First-principles data

Formula  Method  Remark  Reaction energy (each species adsorbed separately) [eV]
CH3CH(CH3)NH2* → CH3CH(CH3)NH* + H* on Al/Ni-terminated NiAl(110)  rev-vdW-DF2  not checked against measurements  0.14